Simulation summary

Within DFT-r2SCAN, CoOF (P4₁2₁2, No. 92) (spins 90° spiral) is found to have a magnetic moment per atom of 0.00 μB/atom.

Zn₂CrO₄ (C2/c, No. 15) (on the lattice of Zn2WO4) was studied in BLYP, where its magnetic moment per atom equals 0.29 μB/atom.

PuO (R3̄m, No. 166) (+1.6% uniaxial strain along [1-100]) was studied in DFT-HSE06 (remark: doubtful: the cells may be in different spin or electronic states, so their differences needn't come from the stated change), where its magnetic moment per atom equals 0.01 μB/atom.

Within DFT-r2SCAN, ε-Mn₄N is found to have a magnetic moment per atom of 2.81 μB/atom. As measured, it has a saturation moment per atom of 0.194 μB.

Within DFT-r2SCAN, MgFe₃O₄ (Pm3̄m, No. 221) (spins up-up-down) is found to have a magnetic moment per atom of 0.50 μB/atom.

Eu₂H₃Cl (P3̄m1, No. 164) (+0.8% biaxial strain in the (0001) plane) was studied in DFT-HSE06, where its magnetic moment per atom equals 2.33 μB/atom.

Nb₂VMn₃ (P6₃/mmc, No. 194) (spins parallel) was studied in DFT-HSE06 (remark: doubtful), where its magnetic moment per atom equals 0.92 μB/atom.

Within vdW-DF-C09, Co₂Pt₃Ni₂ (Cm, No. 8) is found to have a magnetic moment per atom of 0.84 μB/atom.

Within DFT-HSE06, K₃OsS₄ (I4/mmm, No. 139) (on the lattice of Rb3OsS4) is found to have a magnetic moment per atom of 0.13 μB/atom.

A 2D slab of VOCl (+4.8% biaxial strain in its plane) was studied in WC, where its magnetic moment per atom equals 0.67 μB/atom.

Within DFT-PBEsol, Ti4CoCu8Al3 (P4/mmm) (+1.6% biaxial strain in the (001) plane) is found to have a magnetic moment per atom of 0.23 μB/atom.

Within DFT-PBEsol, U₄ReOsAl₆ (P3̄m1, No. 164) (+1.5% uniaxial strain along [0001]) is found to have a magnetic moment per atom of 0.68 μB/atom.

Within HSE12s, WMn2AlB4 (Pmmm) is found to have a magnetic moment per atom of 0.99 μB/atom.

Within optB88-vdW, FeCoNi₆B₄ (Amm2, No. 38) (at 12 GPa) is found to have a magnetic moment per atom of 0.21 μB/atom.

Mn4CoPtNi4 (P4/m) was studied in v2-sregTM (remark: not the ground state), where its magnetic moment per atom equals 1.69 μB/atom.

Within HISS, FeRh₂S₄ (P1̄, No. 2) (+2% uniaxial strain along [001], other dimensions held) is found to have a magnetic moment per atom of 0.00 μB/atom.

BaIrSiO6 (P312) (+4.5% shear strain between [0001] and [11-20]) was studied in v2-sregTM, where its magnetic moment per atom equals 0.29 μB/atom.

Ir₂CoPt (P4mm, No. 99) (spins parallel) was studied in DFT-r2SCAN, where its magnetic moment per atom equals 0.46 μB/atom.

PdFe₄Co₄Ni (P4mm, No. 99) was studied in DFT-PBEsol, where its magnetic moment per atom equals 1.87 μB/atom.

Fe₆Sc₂N (P4/mmm, No. 123) (on the lattice of Fe6Ga2N) was studied in DFT-r2SCAN, where its magnetic moment per atom equals 1.33 μB/atom.

UFe₂Ge₂ (I4/mmm, No. 139) was studied in DFT (LDA), where its magnetic moment per atom equals 0.09 μB/atom.

PuGe3 (P4/mmm) was studied in DFT-r2SCAN, where its magnetic moment per atom equals 0.00 μB/atom.

Within DFT-PBEsol, Y3MnFeSb3O14 (R-3m) is found to have a magnetic moment per atom of 0.41 μB/atom.

MnAu₂ (I4/mmm, No. 139) was studied in WC, where its magnetic moment per atom equals 1.32 μB/atom. In experiments on MnAu2 (I4/mmm), the saturation moment per atom is 1.16 μB (tetragonal, in a saturating field, field-induced ferromagnetic state, extrapolated to infinite field and 0 K, magnetization).